Calculated properties

r2SCAN+rVV10 gives F-covered Ag(111) at a coverage of 27.8 F atoms/nm², starting from the clean surface (0.86 nm² cell) (remark: a rebuilt layer, which a real surface needn't reach; from a provisional projection) a mean F-Ag ICOHP (added F bonded to 5 Ag, with at least one of those over 0.6 Å above it) of -0.60 eV and a mean F-Ag bond order ICOBI (added F bonded to 5 Ag, with at least one of those over 0.6 Å above it) of 0.08.